## CaCu2Sn2 (C2/m)
OFR2 results
formation energy per atom: -0.34 eV atom⁻¹